Computed values

At the r²SCAN ΔSCF on HSE06 geometries level, an O atom (bonded to 2 Si at 1.60 to 1.71 Å with an angle of 140°; 3.0 Å from the defect's centre; 1.8 Å into the amorphous SiO2 from the interface) at interstitial O (charge -1; spin moment 1 μB; 4.1 Å into the amorphous SiO2 from the interface) in a stack of SiO2/Si(001) (biaxial strain: 1.5%, compressive) (remark: atoms' shifts narrowly missed their lab check; one small model of the interface; the mean of any spin-split line; includes a wider rearrangement of the stack; atoms move off their sites; a lower structure may be missing; not converged with the cell's size) shows a core-level O 1s binding-energy shift (relative to the same atom without the defect) of -1.76 eV.
According to LAK ΔSCF on r²SCAN geometries, an O atom (neighbours In at 2.05 Å (which has 5 O), Zn at 2.07 Å (5 O), In at 2.07 Å (6 O), Zn at 2.31 Å (4 O); 2.65 Å from the defect) at interstitial H (charge -1; as H on metal; nearest metals Zn at 1.7 Å, Zn at 1.8 Å, In at 2.9 Å, Zn at 3.0 Å and Zn at 3.2 Å) in amorphous InZnO_x (In/Zn = 1/2) (remark: not checked against measurements; a learned potential made the glass; usually not the lowest form at this charge; without the cell's charged background, about 0.2 eV higher per unit of positive charge) has a core-level O 1s binding-energy shift (relative to its element's mean in the defect-free film) of -0.14 eV.